First-principles data

Q: What does LAK + Landauer transport give for the N-terminated rock-salt TaN(111) / Al-terminated θ-CuAl2(110) junction (stacking from bottom to top, 7:3 coincidence cell, strain ≤ 1.6%, close-packed rows rotated by 17° from one crystal to the next) (remark: the same calculation in r2SCAN missed its lab check on sharp joins of pure metals; an idealized interface; a layer is distorted or partly rebuilt)?
A: The specific resistance is 7.04 fΩ m² and the Landauer conductance per area is 0.1264 ×10¹⁵ S/m².

Q: What does PBEsol + Landauer transport give for the Al-terminated θ-CuAl2(110) / 7 atomic planes of Ti-terminated rock-salt TiN(111) / Al-terminated θ-CuAl2(110) junction (listed from the bottom up, matched at 7:19:7 surface cells, strained by up to 1.8%, each crystal's close-packed rows turned from the last one's by 10° then 10°) (remark: the same calculation in r2SCAN missed its lab check on sharp joins of pure metals; an idealized interface; a lead's crystal is distorted beside the interface; may not be converged)?
A: The specific resistance is 4.57 fΩ m².